r2SCAN+rVV10 run on P42/mnm MoO2(101) on R-3m B6O(01-12) (remark: this method failed a lab check: work of separation) finished: work of separation per unit area = 3.24 J m⁻²
r2SCAN+rVV10 run on tetragonal TeO2 (100) on cubic Ar (100) finished: work of separation per unit area = 0.107 J m⁻², closest atomic contact across the interface = 3.32 angstrom, interface dipole potential step ΔV = -0.0424 eV
r2SCAN+rVV10 run on Pnma Ba3GeO(010) on Fd-3m Si(100) finished: work of separation per unit area = 2.06 J m⁻², closest atomic contact across the interface = 1.66 angstrom, interface dipole potential step ΔV = -2.86 eV
r2SCAN+rVV10 run on Fm-3m Pd(100) on P42/mmc PtS(101) (remark: this method failed a lab check: work of separation) finished: work of separation per unit area = 2.41 J m⁻²
r2SCAN+rVV10 run on orthorhombic Si2N2O (110) on orthorhombic Sr2Ge (100) finished: work of separation per unit area = 2.66 J m⁻², closest atomic contact across the interface = 2.35 angstrom, interface dipole potential step ΔV = 1.87 eV
r2SCAN+rVV10 run on fcc Cu (100) on α-V2C (111), fit 4 finished: work of separation per unit area = 3.46 J m⁻², closest atomic contact across the interface = 2.06 angstrom, contact potential = 0.838 eV
r2SCAN+rVV10 run on body-centered tetragonal In (110) on tetragonal Ni3P (110) finished: work of separation per unit area = 1.91 J m⁻², closest atomic contact across the interface = 2.50 angstrom, contact potential = -0.800 eV
r2SCAN+rVV10 run on fcc Co (111) on rock-salt ThP (100) finished: work of separation per unit area = 2.68 J m⁻², closest atomic contact across the interface = 2.39 angstrom, contact potential = 2.35 eV
r2SCAN+rVV10 run on α-Ga (100) on rhombohedral Ti2O3 (0001) finished: work of separation per unit area = 1.65 J m⁻², closest atomic contact across the interface = 2.56 angstrom, contact potential = 0.949 eV
r2SCAN+rVV10 run on tetragonal VNi3 (101) on tetragonal MnIr (110) finished: work of separation per unit area = 5.29 J m⁻², closest atomic contact across the interface = 2.26 angstrom, contact potential = -0.129 eV
r2SCAN+rVV10 run on C2/c Nb2O5(100) on Fd-3m Mg2GeO4(111) finished: work of separation per unit area = 2.87 J m⁻², closest atomic contact across the interface = 1.98 angstrom, interface dipole potential step ΔV = -0.468 eV
r2SCAN+rVV10 run on Im-3m Ta(110) on P-3m1 Sb2Te(0001) finished: work of separation per unit area = 2.65 J m⁻², closest atomic contact across the interface = 2.72 angstrom, contact potential = 0.468 eV
r2SCAN+rVV10 run on hexagonal Ti (10-10) on tetragonal Ca3BN3 (110) (remark: this method failed a lab check: work of separation) finished: work of separation per unit area = 2.20 J m⁻²
r2SCAN+rVV10 run on orthorhombic InSbS3 (001) on tetragonal Sr4As2O (001) finished: work of separation per unit area = 0.669 J m⁻², closest atomic contact across the interface = 2.51 angstrom, interface dipole potential step ΔV = 1.05 eV
r2SCAN+rVV10 run on C2/c V2Se9(110) on Pmc21 InGaN2(100) [wurtzite (11-20)] finished: work of separation per unit area = 0.935 J m⁻², closest atomic contact across the interface = 1.76 angstrom, interface dipole potential step ΔV = 0.636 eV
r2SCAN+rVV10 run on P4mm BaTiO3(100) on Fm-3m PbTe(100) finished: work of separation per unit area = 0.560 J m⁻², closest atomic contact across the interface = 2.41 angstrom, interface dipole potential step ΔV = -0.113 eV
r2SCAN+rVV10 run on CaCu5-type YCo5 (0001) on cubic AcH2 (111) finished: work of separation per unit area = 2.49 J m⁻², closest atomic contact across the interface = 1.68 angstrom, contact potential = 2.30 eV
r2SCAN+rVV10 run on monoclinic TaAs2 (20-1) on cubic LaMg (110) finished: work of separation per unit area = 2.66 J m⁻², closest atomic contact across the interface = 2.60 angstrom, contact potential = 2.09 eV
r2SCAN+rVV10 run on tetragonal MoSi2 (001) on monoclinic Co2Al9 (001) finished: work of separation per unit area = 3.34 J m⁻², closest atomic contact across the interface = 2.09 angstrom, contact potential = 0.211 eV
r2SCAN+rVV10 run on orthorhombic YF3 (010) on cubic ZnSe2 (110) finished: work of separation per unit area = 0.300 J m⁻², closest atomic contact across the interface = 2.64 angstrom, interface dipole potential step ΔV = 0.381 eV
r2SCAN+rVV10 run on Im-3m Na(110) on R32 Ni3Se2(01-12), fit 3 finished: work of separation per unit area = 1.35 J m⁻², closest atomic contact across the interface = 2.88 angstrom, contact potential = -1.93 eV
r2SCAN+rVV10 run on tetragonal Ag2BaGeS4 (110) on tetragonal CuGaS2 (110) finished: work of separation per unit area = 0.732 J m⁻², closest atomic contact across the interface = 2.33 angstrom, interface dipole potential step ΔV = -0.821 eV
r2SCAN+rVV10 run on δ-NbN (100) on cubic PbSe (100) (remark: this method failed a lab check: work of separation) finished: work of separation per unit area = 0.991 J m⁻²
r2SCAN+rVV10 run on Immm V3B4(001) on I4/mcm W2B(101), fit 2 finished: work of separation per unit area = 5.17 J m⁻², closest atomic contact across the interface = 1.91 angstrom, contact potential = -0.362 eV